DFT results

With DFT-LDA, we obtain for wz-AlN with a cation-site Sc concentration of 41.7% ((0001)-oriented film at 0% biaxial strain, single Al$_{28}$Sc$_{20}$N$_{48}$ special quasirandom structure) (remark: the same calculation in r2SCAN+rVV10 missed its lab check) an in-plane optical dielectric constant (perpendicular to c) of 5.58 and an optical dielectric constant along the c-axis of 5.94.

With rev-vdW-DF2, we obtain for *CH$_{3}$NC(CH$_{3}$)NC + *O → *CH$_{2}$NC(CH$_{3}$)NC + *OH on Ni(111) (remark: not checked against measurements) a reaction energy E$_{rxn}$, non-interacting separate adsorbates of 0.28 eV.

Calculations on the gas-phase reaction CH2CHNCH2 → CH2CNCH2 + H with a collision-limit estimate on CCSD(T)//PBE0-D3(BJ) with Lindemann falloff (remark: not checked against measurements) yield a common logarithm of an upper bound to k in s⁻¹ at 300 °C, N$_{2}$ bath gas at 100 Pa of -20.3.

Calculations on Bi-doped rutile TiO$_{2}$ with 1 Bi replacing Ti and 1 interstitial H per 8 formula units (configuration: lowest energy found, geometry: stress-free, space group: P1, axes: ideal rutile with a ≤ b, single domain, 0 K, fixed strain) with DFT (PBEsol) (remark: the same calculation in r2SCAN+rVV10 missed its lab check; the cell is polar, so this may be a frozen ferroelectric's response; undoped rutile TiO2 comes out much too soft) yield a dielectric constant along c between fields of ±1 MV/cm of 70.5, an induced polarization P$_{ind}$ at E = 1 MV/cm (along c, stiffer polarity) of 6.13 μC/cm², an energy storage density at 1 MV/cm in the stiffer direction along the c axis of 3.03 J/cm³, a field-induced polarization at 1 MV/cm along c (softer field polarity) of 6.17 μC/cm² and an energy storage density at 1 MV/cm in the softer direction along the c axis of 3.08 J/cm³.

With PBEsol on HSE06 geometries, we obtain for $\mathrm{N_{O}}$ in corundum (aluminium oxide) (charge +2, spin 1/2, about C1 symmetry, nucleus: Al with 5 O at 1.75 to 2.08 Å and 1 N at 2.06 Å, 2.06 Å from the atom with the most spin) (remark: the isotropic part lacks core polarization) an isotropic ²⁷Al HFCC of -6.98 MHz and a ²⁷Al anisotropic hyperfine constant b (A∥ = a + 2b) of 1.55 MHz.

Calculations on OH adsorbed on a clean amorphous InGaZnO$_{4}$ surface (non-dissociative adsorption, θ = 0.86 nm⁻²) with rev-vdW-DF2//r2SCAN+rVV10 (remark: not checked against measurements; the gap nearly closes, so it's sensitive to the cell and method; one small patch, and a learned potential made the glass) yield an E$_{slab}$+ads − E$_{slab}$ − E$_{ads}$,free of -2.06 eV.

With transition-state theory on r2SCAN+rVV10, we obtain for the etch step (*Si)2Si(OH)2 + H2O(g) + NH3(g) → (*Si)Si(OH)3 + *SiH + NH3(g) (H2O breaking the Si-Si back bond, with NH3 as the proton's relay; once the site has reacted with 1 H2O) on Si(111) with one H bonded to every outermost Si atom (periodic surface cell, 1.15 nm² in area) (remark: this method missed its lab check on barriers; a higher saddle may lie on the way) a common logarithm of the elementary-step rate constant in s⁻¹ at 25 °C, referenced to the adsorbed state of -3.6, a common logarithm of the elementary-step rate constant in s⁻¹ at 250 °C, referenced to the adsorbed state of 3.0 and a common logarithm of the elementary-step rate constant in s⁻¹ at 600 °C, referenced to the adsorbed state of 6.5.

Calculations on the reaction [C5H7O2]* + Ru(PhEt)(Et-chd) → [C5H7O2]Ru(PhEt)* + Et-chd (Ru(PhEt)(Et-chd) = (1-ethyl-1,4-cyclohexadiene)(ethylbenzene)ruthenium) at a full inhibitor layer of acetylacetone (enol) (bound by Hacac → C5H7O2* + ½ H2; 2.5 per nm²), less one molecule per cell, on bare Ru(0001) surface (at a gas pressure of 10 Pa, in a 1.57 nm² simulation cell) with transition-state theory on optB88-vdW//r2SCAN+rVV10 (remark: not checked against measurements; from a constrained structure, not a true saddle; the constraint may raise the top; the true top may be higher; with estimated vibrations) yield an Arrhenius parameter E$_{a}$ for the rate constant from the adsorbed state at 250 °C of 2.20 eV, a decadic logarithm of the rate coefficient in s⁻¹ for reaction out of the adsorbed state at 250 °C of -6.2 and a lg of the reactive collision probability at the surface at 250 °C of -13.4.

With r2SCAN-D4//PBE0-D3(BJ), we obtain for the gas-phase reaction Rh(EtCp)(CO)2 → Rh(EtCp)(CO) + CO (remark: not checked against measurements; the program warned about an electronic state; a ground state's spin is unsure) an enthalpy of bond dissociation at 298 K of 248.9 kJ/mol.

With PBEsol on HSE06 geometries, we obtain for $\mathrm{C_{i}}$ in diamond (carbon) (charge +1, spin 1/2, about D2 symmetry, nucleus: C with 4 C at 1.50 to 1.55 Å, 3.53 Å from the atom with the most spin, mean of 4 alike) an isotropic ¹³C hyperfine coupling constant of 10.1 MHz, a dipolar ¹³C hyperfine coupling constant T (A∥ = a$_{iso}$ + 2T) of 1.16 MHz and a N↑ − N↓ in the atom's Voronoi cell of 0.009 electrons.

With r2SCAN meta-GGA, we obtain for a Zn atom (bonded to 4 O; 3.43 Å from the defect) at interstitial H (charge -1; as a hydroxyl; nearest metals Zn at 2.4 Å, Zn at 2.4 Å, Zn at 2.5 Å, In at 2.7 Å and In at 3.0 Å) in amorphous In-Zn oxide (In:Zn = 1:1) (remark: not checked against measurements; a learned potential made the glass; it may ionize in a larger cell; metals trap two of the electrons, and in HSE06 such forms are almost never as stable as charge +1; without the cell's charged background, about 0.2 eV higher per unit of positive charge; with the core hole its sign may differ) an initial-state zinc 1s core-electron binding energy minus its mean value in the film without defects of 0.00 eV and an initial-state Zn 1s core-level shift (CLS) from the same atom's binding energy in the pristine structure of -0.16 eV.

With r2SCAN+rVV10, we obtain for P21/c Hf$_{0.5}$Zr$_{0.5}$O$_{2}$ with 6.25% of the cations replaced by Fe, charge-balanced by O vacancies at 1.56% site concentration (no applied stress, one SQS realization with cell contents Hf$_{15}$Zr$_{15}$Fe$_{2}$O$_{63}$) an effective CN of Fe of 5.4, a mean bond length at Fe sites of 2.038 angstrom, an effective CN of Hf of 6.7, a mean bond length at Hf sites of 2.125 angstrom, an effective CN of Zr of 6.6 and a mean bond length at Zr sites of 2.133 angstrom.

With r2SCAN+rVV10, we obtain for BCl$_{3}$ adsorbate on the clean (110) surface of tungsten (non-dissociative adsorption, θ = 0.88 nm⁻²) (remark: at best metastable, as a reacted form is lower in r2SCAN+rVV10) a length of the shortest adsorbate-to-surface Cl-W bond of 2.54 angstrom, a length of the shortest adsorbate-to-surface B-W bond of 2.38 angstrom and a largest B-Cl bond length change upon adsorption of 0.147 angstrom.

With HSE06 (partly with r2SCAN force constants) + T-matrix and Boltzmann transport, we obtain for $\mathrm{Si_{Ga}}$ in gallium(III) antimonide (charge +1, defect conc. 1E20 cm-3, w/o free-carrier scattering) (remark: the same calculation in r2SCAN missed its lab check on dopants that give free carriers) a phonon thermal conductivity at 300 K with the defect's mass mismatch but unchanged force constants of 37.3 W/(m K).

Calculations on a surface Al atom (bonded to 6 Ni and 4 Al, and to F of the adsorbate; 0.1 Å above the adsorbate-free surface's top heavy atom; one of 2 alike) beside reacted F2 (split into 2 × F (on Al)) on NiAl(110) (clean surface) (coverage 1.08 × 10¹⁴ cm⁻²) with r2SCAN+rVV10 (remark: other products may be lower) yield a shortest Al–Ni bond of 2.48 angstrom, a length of the longest aluminum–nickel bond of 2.67 angstrom, a d$_{min}$(Al–Al) of 2.81 angstrom, a largest bond length d(Al–Al) of 3.01 angstrom and a length of the Al-F bond to the adsorbed species of 1.93 angstrom.

Calculations on the reaction Ru(tmm)(CO)3 → Ru(tmm)(CO)2* + CO (Ru(tmm)(CO)3 = tricarbonyl(trimethylenemethane)ruthenium) at a full inhibitor layer of (dimethylamino)dimethyl(3,3,3-trifluoropropyl)silane (bound by SiMe2(C2H4CF3)(NMe2) + H* → SiC5H10F3* + C2H7N; 0.7 per nm²) on SiOCH, modeled as methylated amorphous SiO$_{2}$ with 2.8 Si-CH$_{3}$ and 1.4 OH per nm² (1.45 nm² of surface per supercell) with ωB97M-V//r2SCAN+rVV10 (remark: not checked against measurements; one patch of a glass that a learned potential made; the slab may have a lower form) yield a transition-state level, with the zero of energy at the separated reactants of 1.05 eV, a barrier height measured from the adsorbed state of 1.68 eV, an inhibitor-induced shift in transition-state energy (inhibited minus uninhibited surface, each at its best site) of -0.07 eV, a reaction energy from the separated reactants to the adsorbed products of 0.95 eV and a reaction energy from the separated reactants to the separated products of 1.14 eV.